DFT results

[r²SCAN+SOC] AgLa2Si [No. 11], neutral Si interstitial, 32-atom cell: density of states N(E) averaged over approximately EF ± 0.4 eV = 0.824 states/eV per atom
[HSE03] Zn8AuMg3 [No. 8], neutral Mg-site vacancy (next to 3 Au, 1 Mg and 12 Zn), 36-atom cell: density of states N(E) averaged over approximately EF ± 0.4 eV = 0.224 states/eV per atom
[GGA-PBEsol] InCu8Mg3 [No. 156], substitutional Sn on the Mg site (next to 12 Cu, 1 In and 3 Mg), 1 in 9: density of states N(E) averaged over approximately EF ± 0.4 eV = 0.347 states/eV per atom
[rev-vdW-DF2] WTaO4 [No. 8] (remark: doubtful: the average over energy may be far from the value at the Fermi level itself, and can even change the other way): density of states N(E) averaged over approximately EF ± 0.4 eV = 0.378 states/eV per atom